{"compound": "V_O defect in amorphous In-Ga-Zn oxide, In/Ga/Zn = 10/1/1", "system": "177-atom sample no. 5", "method": "HSE06 (relaxed in HSE06) + transition-state theory with r2SCAN prefactors", "remark": "a learned potential made the glass; not checked against measurements", "log10 of the diffusion pre-exponential factor D0 in cm²/s, charge state +2, 100 to 400 °C": -3.2}
{"compound": "oxygen vacancy, low-density amorphous InGaZnO4, 5.24 g/cc", "system": "168-atom sample no. 6", "method": "DD-PBE0 + transition-state theory with r2SCAN prefactors", "remark": "a learned potential made the glass; not checked against measurements; corrected for the glass's own relaxation", "log10 of the diffusion pre-exponential factor D0 in cm²/s, charge state +2, 100 to 400 °C": 0.6}